{"formula": "Σ9 (552)/(-1-12)[1-10] asymmetric tilt grain boundary in bcc Ta", "xc": "LAK + Landauer transport", "remark": "the same calculation in r2SCAN missed its lab check; may depend on the cell's size", "resistance–area product (RA) [fΩ m²]": 1.34, "mean electron reflectivity seen from the (552) grain [%]": 68.6, "mean electron reflectivity seen from the (-1-12) grain [%]": 69.0, "areal Landauer conductance [×10¹⁵ S/m²]": 0.5114}
{"formula": "the (42-63) twin boundary in WC-type TaN", "xc": "r²SCAN + Landauer transport", "remark": "this method missed its lab check on pure metals' clean boundaries; a lower structure may exist; sensitive to the cell, as the crystal has few channels", "resistance–area product (RA) [fΩ m²]": 142, "mean electron reflection probability [%]": 82.4, "areal Landauer conductance [×10¹⁵ S/m²]": 0.005808}
{"formula": "(20-21)[1-210] STGB in hcp Hf", "xc": "PBEsol + Landauer transport", "remark": "the same calculation in r2SCAN missed its lab check", "resistance–area product (RA) [fΩ m²]": 1.84, "mean electron reflection probability [%]": 49.1, "areal Landauer conductance [×10¹⁵ S/m²]": 0.2666}